ZrPdSi₂ [R3̄m]; MS2; volume per atom: 16.1 Å^3/atom